Computed values

Compound & Symmetry & System & Theory & Remark & Result \\
\hline
half-Heusler PdSbY & F$\bar{4}$3m & neutral missing Sb atom, 24-atom cell & rVV10 & - & calculated highest occupied to lowest unoccupied eigenvalue gap 0.000 eV \\
tetragonal P$_{2}$Zn$_{3}$ & - & Si incorporated on the P sublattice (site 3 of 3), 1 in 16 & PBE+D3(BJ) & - & calculated highest occupied to lowest unoccupied eigenvalue gap 0.000 eV \\
Cl$_{3}$Fe & - & Zr incorporated on the Fe sublattice in a sheet, 1 in 8 & HSE06 hybrid DFT & - & calculated highest occupied to lowest unoccupied eigenvalue gap 0.635 eV; total spin moment m$_{s}$ of the cell 5.996 μB; largest on-site spin moment 4.095 μB \\
rhombohedral BaO$_{3}$Ti & - & Fe incorporated on the Ti sublattice, 1 in 7 & HSE06 hybrid DFT & - & calculated highest occupied to lowest unoccupied eigenvalue gap 2.714 eV; largest on-site spin moment 2.019 μB \\
tetragonal SiTeZr & P4/nmm & neutral missing Si atom, 24-atom cell & optB88-vdW & - & calculated highest occupied to lowest unoccupied eigenvalue gap 0.000 eV \\
monoclinic As$_{7}$Ga$_{3}$In$_{4}$ & Cm & neutral missing In atom (site 3 of 4), 42-atom cell & r2SCAN+rVV10 & doubtful: the moment doesn't fit the electron count, so bands are partly filled on this k-mesh & calculated highest occupied to lowest unoccupied eigenvalue gap 0.000 eV \\
TiSn2Se6 & P-3m1 & Bi substituting for Sn, 1 in 8 & optB88-vdW & - & calculated highest occupied to lowest unoccupied eigenvalue gap 0.000 eV \\
CuAu-ordered GaInSb$_{2}$ & - & - & r2SCAN+D4 & - & calculated highest occupied to lowest unoccupied eigenvalue gap 0.000 eV \\
tetragonal BaO$_{2}$ & - & Lu incorporated on the Ba sublattice, 1 in 8 & PBE0@PBE & - & calculated highest occupied to lowest unoccupied eigenvalue gap 3.562 eV; total spin moment m$_{s}$ of the cell 1 μB; largest on-site spin moment 0.336 μB \\
monoclinic CdSe$_{5}$TeZn$_{5}$ & Cm & neutral Te on the Zn site (site 2 of 5), 36-atom cell & DFT-LDA & - & calculated highest occupied to lowest unoccupied eigenvalue gap 0.142 eV \\
trigonal Al$_{4}$GaInSb$_{6}$ & P3m1 & - & DFT (PBE) & - & calculated highest occupied to lowest unoccupied eigenvalue gap 0.157 eV \\
triclinic AlAs$_{4}$Ga$_{5}$Sb$_{2}$ & P1 & Cd incorporated on the Ga sublattice (site 3 of 5), 1 in 10 & DFT (PBEsol) & - & calculated highest occupied to lowest unoccupied eigenvalue gap 0.000 eV \\
rhombohedral Co$_{4}$GeSi$_{3}$ & R3 & - & optB86b-vdW & - & calculated highest occupied to lowest unoccupied eigenvalue gap 0.000 eV \\
monoclinic SeTeW & Cm & neutral missing W atom (next to 2 Se and 4 Te), 24-atom cell & rev-vdW-DF2 & - & calculated highest occupied to lowest unoccupied eigenvalue gap 0.000 eV \\
trigonal Ge$_{11}$Sn & P3m1 & Bi incorporated on the Ge sublattice (site 10 of 11), 1 in 44 & r2SCAN meta-GGA & - & calculated highest occupied to lowest unoccupied eigenvalue gap 0.000 eV \\
monoclinic Pb$_{2}$SSe & Pm & As incorporated on the Se sublattice, 25% As & DFT (PBE) & - & calculated highest occupied to lowest unoccupied eigenvalue gap 0.000 eV \\
wurtzite CdTe & P63mc & neutral Te vacancy, 36-atom cell & HSE06 hybrid DFT & - & calculated highest occupied to lowest unoccupied eigenvalue gap 1.615 eV \\
trigonal Al$_{2}$Ga$_{4}$N$_{3}$P$_{3}$ & P3m1 & neutral P on the Ga site (site 2 of 4), 36-atom cell & HSE06 hybrid DFT & - & calculated highest occupied to lowest unoccupied eigenvalue gap 0.134 eV; total spin moment m$_{s}$ of the cell 0.005 μB; largest on-site spin moment 0.001 μB \\
ZrSi5N8 & I-4 & neutral Si vacancy (site 1 of 2), 28-atom cell & HSE06@PBE & - & calculated highest occupied to lowest unoccupied eigenvalue gap 1.431 eV \\
monoclinic Ge$_{2}$PbSe$_{4}$Sn & Pm & In incorporated on the Ge sublattice (site 2 of 2), under +2.25% of biaxial strain in the (001) plane (on the ordered crystal's own axes), 1 in 8 & rVV10 & - & calculated highest occupied to lowest unoccupied eigenvalue gap 0.000 eV \\
Hf3Ge3N8 & R3 & neutral N interstitial, 28-atom cell & HSE06@PBE & - & calculated highest occupied to lowest unoccupied eigenvalue gap 1.259 eV; total spin moment m$_{s}$ of the cell 1 μB; largest on-site spin moment 0.151 μB \\
orthorhombic Ge$_{4}$PbSi$_{3}$ & Amm2 & Fe incorporated on the Pb sublattice, 1 in 4 & DFT (PBE) & doubtful: the moment doesn't fit the electron count, so bands are partly filled on this k-mesh & calculated highest occupied to lowest unoccupied eigenvalue gap 0.000 eV \\
GeSb$_{2}$Se$_{2}$Te$_{2}$ & - & Bi incorporated on the Te sublattice (3-fold site) in a sheet, 1 in 8 & HSE06 hybrid DFT & - & calculated highest occupied to lowest unoccupied eigenvalue gap 0.046 eV; largest on-site spin moment 0.203 μB \\
SnSSe & P3m1 & P substituting for S (site 1 of 2), 1 in 8 & PBE+D3(BJ) & - & calculated highest occupied to lowest unoccupied eigenvalue gap 0.000 eV \\
trigonal AlIn$_{5}$N$_{6}$ & P3m1 & Si incorporated on the In sublattice (site 1 of 5), 1 in 15 & DFT-LDA & - & calculated highest occupied to lowest unoccupied eigenvalue gap 0.000 eV \\
21R-CSi & R3m & B incorporated on the C sublattice (site 1 of 7), 14.3% B & r2SCAN meta-GGA & - & calculated highest occupied to lowest unoccupied eigenvalue gap 0.000 eV \\
tetragonal AlInP$_{2}$ & P$\bar{4}$m2 & neutral In on the Al site, 32-atom cell & HSE06 hybrid DFT & - & calculated highest occupied to lowest unoccupied eigenvalue gap 2.164 eV \\
Cs2PdI6 & Fm-3m & neutral Pd vacancy, 36-atom cell & r2SCAN meta-GGA & doubtful: the moment doesn't fit the electron count, so bands are partly filled on this k-mesh & calculated highest occupied to lowest unoccupied eigenvalue gap 0.000 eV \\
monoclinic N$_{6}$Sc$_{5}$Y & P2/m & neutral missing N atom (site 4 of 4), 24-atom cell & DFT (PBEsol) & - & calculated highest occupied to lowest unoccupied eigenvalue gap 0.000 eV \\
triclinic S$_{5}$Se$_{3}$W$_{4}$ & P1 & neutral missing W atom (site 1 of 4), 24-atom cell & DFT-LDA & - & calculated highest occupied to lowest unoccupied eigenvalue gap 0.051 eV \\
Si2SnGe & P-4m2 & Al substituting for Si, 6.25% Al & DFT (PBE) & - & calculated highest occupied to lowest unoccupied eigenvalue gap 0.000 eV \\
trigonal S$_{3}$SeW$_{2}$ & P3m1 & neutral missing S atom (site 3 of 3), 24-atom cell & DFT-LDA & - & calculated highest occupied to lowest unoccupied eigenvalue gap 0.187 eV \\